TiCuPt3Al in No. 38 / r2SCAN meta-GGA / average volume per atom: 14.7 Å³/atom
Li5RhO4 in C2/m / PBEsol+SOC / DOS within ~0.2 eV of EF: 0.479 states/eV per atom / maximum site-projected spin moment: 1.248 Bohr magnetons / maximum absolute local orbital moment: 0.194 Bohr magnetons
Co3Ti2S2 in No. 166, in the Co3Sn2S2 lattice / BLYP / DOS within ~0.2 eV of EF: 0.921 states/eV per atom / spin polarization ratio near the Fermi energy: 23.18 % / maximum site-projected spin moment: 0.626 Bohr magnetons
Ag2CdGeS3Se in Cm / HSE06 hybrid DFT / calculated band gap: 1.42 eV
PtSeBr in No. 12 / TPSSh / calculated band gap: 1.86 eV
Ag3CuIn2 in No. 38 / DFT (PBEsol) / DOS within ~0.2 eV of EF: 0.265 states/eV per atom
Os4FeGa5 in No. 123 / r2SCAN meta-GGA / net magnetic moment μ: 0.24 μ_B/atom
D019 Fe3Ga, -3% isotropic strain within the (0001) plane / CHGNet 0.3.0 (machine-learned potential) / energy relative to the unstrained structure: 13.58 meV/atom / half-trace of the in-plane stress tensor (compression negative): -6.526 GPa
BaLaMn2S5 in No. 123 / MACE-MPA-0 (machine-learned potential) (remark: without LO-TO splitting) / top zone-centre optical mode: 311 1/cm
ScRh4Ga3 in No. 166 / DFT-LDA / average volume per atom: 13.7 Å³/atom
Na2InBO4 in No. 82 / DFT (PBEsol) / average volume per atom: 11.9 Å³/atom
La3Si2 in No. 127 / DFT (PBEsol) / lowest Γ-point phonon frequency excluding acoustic modes (imaginary reported as negative): 23.08 1/cm
Hf4FeAl2O in No. 164 / SevenNet-0 (machine-learned potential) / arithmetic mean of the Voigt and Reuss shear moduli: 27.59 GPa / aggregate Young's modulus Y (VRH): 77.33 GPa / elastic stiffness constant C11: 169.6 GPa / elastic stiffness constant C12: 135.0 GPa / elastic stiffness constant C13: 97.20 GPa / elastic stiffness constant C33: 181.0 GPa
MgBe2Zn2S5 in R3m, -2% biaxial strain in the (10-10) plane / HSE06 hybrid DFT / calculated band gap: 3.78 eV
YTiNi in No. 62 / DFT (PBEsol) (remark: without LO-TO splitting) / top zone-centre optical mode: 259 1/cm
LiBi in No. 221 / DFT-LDA (remark: doubtful) / relative energy E_rel (reference: P4/mmm structure): 6.66 meV/atom
CrS2 in I-42d / HSE06 hybrid DFT / net magnetic moment μ: 0.67 μ_B/atom
CoPtV2Si4 in No. 6 / DFT (PBEsol) / average volume per atom: 13.0 Å³/atom
Sc5PtAg4 in No. 123 / r2SCAN meta-GGA / ΔHf: -0.50 eV/atom
elemental bromine in No. 64, under an applied pressure of 4 GPa / r2SCAN+D3(BJ) (remark: doubtful) / mh* (harmonic average over directions): 0.354 m_0
AlBNSb in P3m1, at 4 GPa / r2SCAN+rVV10 / average volume per atom: 14.2 Å³/atom
HfTiSSe3 in No. 6, under +3% shear between [010] and [100] / rev-vdW-DF2 / DOS within ~0.2 eV of EF: 0.182 states/eV per atom / energy relative to the unstrained structure: 0.884 meV/atom / stress in shear: 0.411 GPa
W4S4Te3Se in No. 8, [010] axis strained by -2.4%, remaining dimensions unchanged / rev-vdW-DF2 / energy relative to the unstrained structure: 8.062 meV/atom / axial stress under uniaxial loading (tensile positive): -5.155 GPa
RuNi2Cu3 in No. 6 / DFT (PBEsol) / DOS within ~0.2 eV of EF: 1.052 states/eV per atom